Computed values

Task: estimate the PBEsol result for ScMoC2 [#194].
Answer: K0 258 GPa

Q: What does PET-MAD-S 1.6 (machine-learned potential) give for CuAg5As2S8 [#5]?
A: The K0 is 57 GPa.

Task: estimate the PET-MAD-S 1.6+D3(BJ) (machine-learned potential) result for Al4SeS3Cl4 [#156].
Answer: K0 29 GPa

Task: estimate the MACE-MPA-0 (machine-learned potential) result for SrCuNiF6 [C2].
Answer: K0 56 GPa

Task: estimate the r2SCAN result for CsRbTe [#129].
Answer: K0 12 GPa

Task: estimate the MACE-MPA-0 (machine-learned potential) result for Cu2CdSnBi2 [#115].
Answer: K0 53 GPa

Task: estimate the SevenNet-l3i5 (machine-learned potential) result for Fe4P2O11 [#2] (remark: not the ground state).
Answer: K0 118 GPa

Q: What does MACE-MPA-0 (machine-learned potential) give for NbCoSi [F-43m]?
A: The K0 is 196 GPa.

Q: What does HSE06 give for SrB2C2 [#140]?
A: The K0 is 136 GPa.

Q: What does MACE-MPA-0+D3(BJ) (machine-learned potential) give for Ga6P5Sb [Cm]?
A: The K0 is 80 GPa.

Q: What does MACE-MPA-0+D3(BJ) (machine-learned potential) give for Ca2AlBiO6 [P21/c]?
A: The K0 is 150 GPa.

Task: estimate the MACE-MPA-0+D3(BJ) (machine-learned potential) result for Y4ScAlO9 [#14].
Answer: K0 114 GPa

Q: What does PET-OMAD-S (machine-learned potential) give for Cd3HgSeTe3 [#8]?
A: The K0 is 42 GPa.

Q: What does PET-OMat-S (machine-learned potential) give for Zr5TiNbBi [#38] (remark: doubtful: it relaxed to a cell whose proportions differ from the given one's by over 8%)?
A: The K0 is 95 GPa.

Q: What does PBEsol give for Ba2SrAg6 [#191]?
A: The K0 is 40 GPa.

Task: estimate the r2SCAN result for Nb2WSiGe5 [#5].
Answer: K0 170 GPa

Q: What does LDA give for GaAl3As2Sb2 [#8]?
A: The K0 is 64 GPa.

Task: estimate the PET-OMat-S (machine-learned potential) result for NaIBr3 [P-1].
Answer: K0 8 GPa

Task: estimate the PET-MAD-S 1.6+D3(BJ) (machine-learned potential) result for LuClBr2 [#12].
Answer: K0 11 GPa

Q: What does PET-OMat-S (machine-learned potential) give for Mn2Fe4MgZnN2 [I4/mmm]?
A: The K0 is 72 GPa.

Q: What does PBEsol give for TiPdIn [#189]?
A: The K0 is 137 GPa.

Q: What does PBEsol give for Cr3Rh5 [#38] (remark: doubtful)?
A: The K0 is 265 GPa.

Q: What does SevenNet-0 (machine-learned potential) give for sodium orthoantimonate [#91]?
A: The K0 is 66 GPa.

Task: estimate the PBEsol result for RbKCuAs [#40].
Answer: K0 21 GPa

Task: estimate the LDA result for Ca3PBr2Cl [#123].
Answer: K0 46 GPa

Q: What does PBEsol give for Au4In4SnBi3 [#6]?
A: The K0 is 60 GPa.

Q: What does MACE-MPA-0 (machine-learned potential) give for Ga2Al3BSb6 [Cm]?
A: The K0 is 54 GPa.

Task: estimate the MACE-MPA-0 (machine-learned potential) result for LaCeInGe2 [#65].
Answer: K0 60 GPa

Task: estimate the PBEsol result for K2MgGeS4 [#121].
Answer: K0 29 GPa

Task: estimate the PET-MAD-S 1.6 (machine-learned potential) result for CdHgSnSiP4 [Ama2].
Answer: K0 67 GPa

Q: What does PET-OMat-S+D3(BJ) (machine-learned potential) give for chalcopyrite magnesium silicon phosphide [#122]?
A: The K0 is 76 GPa.

Task: estimate the SevenNet-0 (machine-learned potential) result for Y3MnAl3Si2 [P-62m].
Answer: K0 71 GPa